## double perovskite Ba2ZnWO6
GGA-PBEsol results
computed band gap: 2.97 eV